Simulation summary

1. Ga1 Hf1 Pd2 (P6$_3$/mmc): r²SCAN single-crystal elastic constant C11 260 GPa, single-crystal elastic constant C12 136 GPa, single-crystal elastic constant C13 112 GPa, single-crystal elastic constant C33 271 GPa, single-crystal elastic constant C44 43.7 GPa
2. AlMoSbO6 (P-31c): r²SCAN single-crystal elastic constant C11 390 GPa, single-crystal elastic constant C12 186 GPa, single-crystal elastic constant C13 158 GPa, single-crystal elastic constant C33 302 GPa, single-crystal elastic constant C44 128 GPa, single-crystal elastic constant C15 -4.2 GPa
3. Fe5 Ir1 Pt2 (I4/mmm): r²SCAN single-crystal elastic constant C11 322 GPa, single-crystal elastic constant C12 125 GPa, single-crystal elastic constant C13 196 GPa, single-crystal elastic constant C33 225 GPa, single-crystal elastic constant C44 91.1 GPa, single-crystal elastic constant C66 64.2 GPa
4. lithium oxalate (Li$_2$C$_2$O$_4$) (P2$_1$/c): r²SCAN single-crystal elastic constant C46 0.4 GPa
5. B2 Fe1 O4 (P$\bar{1}$): r2SCAN+U single-crystal elastic constant C24 17.9 GPa, single-crystal elastic constant C25 29.3 GPa, single-crystal elastic constant C26 30.3 GPa, single-crystal elastic constant C34 -7.0 GPa, single-crystal elastic constant C35 13.2 GPa, single-crystal elastic constant C36 11.9 GPa
6. As3 In1 Rh4 (Imm2): r²SCAN single-crystal elastic constant C11 222 GPa, single-crystal elastic constant C12 138 GPa, single-crystal elastic constant C13 129 GPa, single-crystal elastic constant C22 255 GPa, single-crystal elastic constant C23 146 GPa, single-crystal elastic constant C33 238 GPa
7. Co1 Cu1 O3 (R$\bar{3}$): r2SCAN+U single-crystal elastic constant C15 1.2 GPa
8. Co1 Ir1 P1 (F$\bar{4}$3m): r²SCAN single-crystal elastic constant C11 518 GPa, single-crystal elastic constant C12 146 GPa, single-crystal elastic constant C44 67.6 GPa
9. C$_{11}$H$_{12}$N$_4$O$_3$S (P$\bar{1}$): r2SCAN+rVV10 single-crystal elastic constant C11 21.4 GPa, single-crystal elastic constant C12 17.1 GPa, single-crystal elastic constant C13 16.0 GPa, single-crystal elastic constant C22 35.0 GPa, single-crystal elastic constant C23 17.7 GPa, single-crystal elastic constant C33 22.5 GPa
10. Mo2 Nb5 W5 (C2/m): r²SCAN single-crystal elastic constant C11 419 GPa, single-crystal elastic constant C12 161 GPa, single-crystal elastic constant C13 160 GPa, single-crystal elastic constant C22 370 GPa, single-crystal elastic constant C23 216 GPa, single-crystal elastic constant C33 372 GPa
11. Na2 O6 Si2 Zn1 (Fdd2): r²SCAN single-crystal elastic constant C44 45.1 GPa, single-crystal elastic constant C55 55.0 GPa, single-crystal elastic constant C66 44.5 GPa
12. Ge1 P1 S1 (Pnna): r2SCAN+rVV10 single-crystal elastic constant C11 88.3 GPa, single-crystal elastic constant C12 43.9 GPa, single-crystal elastic constant C13 13.7 GPa, single-crystal elastic constant C22 90.4 GPa, single-crystal elastic constant C23 10.2 GPa, single-crystal elastic constant C33 25.2 GPa